First-principles data

Formula, Space group, Method, Result
Ba3IrIn, "P2_1/c, No. 14", r2SCAN meta-GGA, DOS(EF) (with SOC) 0.78 per eV per atom
Hf3MnRu4, P4/mmm, r2SCAN meta-GGA, DOS(EF) (with SOC) 0.44 per eV per atom; atomisation energy per atom including spin-orbit effects 6.37 eV atom⁻¹
Sc4SnN3, "P6_3/mmc, No. 194", r2SCAN meta-GGA, DOS(EF) (with SOC) 0.17 per eV per atom
Y3PdPtAgIn3, "P-6, No. 174", r2SCAN meta-GGA, DOS(EF) (with SOC) 0.49 per eV per atom
V2W5Cr, "Pbam, No. 55", r2SCAN meta-GGA, DOS(EF) (with SOC) 0.38 per eV per atom; atomisation energy per atom including spin-orbit effects 6.35 eV atom⁻¹
Eu4NiRe2O12, "R3m, No. 160", r2SCAN+U, DOS(EF) (with SOC) 1.07 per eV per atom
CaRhIr, "Imma, No. 74", r2SCAN meta-GGA, DOS(EF) (with SOC) 0.93 per eV per atom; atomisation energy per atom including spin-orbit effects 5.08 eV atom⁻¹
TiPd15Sn4, "P4/mmm, No. 123", r2SCAN meta-GGA, DOS(EF) (with SOC) 0.20 per eV per atom